Simulation summary

Crystal & Space group & System & Method & Remark & Result & expt. \\
\hline
GaAlSTeSe & P1 & - & DFT-PBEsol & - & bulk elastic modulus 29 GPa & - \\
MnFe$_4$(001) surface & Fmmm & 9.9 Å film & HSEsol & doubtful & work function 5.06 eV & - \\
Ga$_2$Ti$_2$O$_7$(010) surface & P2$_1$/c & 9.8 Å film & DFT-HSE06 & - & calculated smallest direct gap 4.365 eV & - \\
YAlCO & P6$_3$mc & silicon replacing carbon ($\mathrm{Si_{C}}$), 1 in 8 & DFT-HSE06 & - & calculated maximum bandgap in the neighbourhood of the Fermi energy 1.370 eV; calculated HOMO-LUMO energy gap ΔE$_{HL}$ 1.370 eV & - \\
Y3Pd3Si2Ge & P-62m & - & PET-OMat-S (machine-learned potential) & - & bulk elastic modulus 103 GPa & - \\
black P & Cmce & - & r2SCAN+D3(BJ) & - & calculated bandgap energy 0.00 eV & band gap = 0.3 eV (black phosphorus, direct) \\
Sr$_2$Pd$_3$CuZn$_4$ & P$\bar{4}$m2 & gold replacing zinc ($\mathrm{Au_{Zn}}$) (site 3 of 3), 12.5% Au & DFT-PBEsol & - & density of states within about 0.4 eV of the Fermi energy 0.387 states/eV per atom & - \\
IrCo & P-3m1 & (10-11) surface, 4.4 Å film & DFT-PBEsol & - & work function 4.77 eV & - \\
B2 VRu(110) surface & Pm$\bar{3}$m & 12.6 Å film & HSE12s & - & density of states within about 0.2 eV of the Fermi energy 0.912 states/eV per atom & - \\
WCoNi$_2$(100) surface & I4/mmm & 5.2 Å film & DFT-PBEsol & - & magnetic moment 0.21 Bohr magnetons per atom & - \\
Pt$_6$Ni$_5$Si & Cmmm & - & DFT (LDA) & doubtful: it includes the strain energy of another functional's geometry & formation enthalpy -0.18 eV/atom & - \\
CaSc$_2$In$_9$ & P4/mmm & neutral scandium self-interstitial ($\mathrm{Sc_{i}}$), 24-atom cell, from the pure elements & MS-PBEl & doubtful: it includes the strain energy of another functional's geometry & energy of formation 1.93 eV & - \\
PdIn$_2$(111) surface & Fm$\bar{3}$m & 14.7 Å film & DFT (LDA) & - & density of states within about 0.2 eV of the Fermi energy 0.413 states/eV per atom & - \\
NbW$_2$Mo & F$\bar{4}$3m & rhenium replacing tungsten ($\mathrm{Re_{W}}$) (next to 4 Mo and 4 W), 1 in 16 & DFT-PBEsol & - & ΔE$_{sub}$ -0.18 eV & - \\
AlB$_5$N$_6$(100) surface & C2 & 4.0 Å film & r2SCAN+rVV10 & - & ionization energy 6.73 eV & - \\
Mn$_2$IrN & P$\bar{6}$m2 & - & MACE-MPA-0 (machine-learned potential) & - & lowest optical phonon frequency at Γ (imaginary shown as negative) 125.6 cm⁻¹ & - \\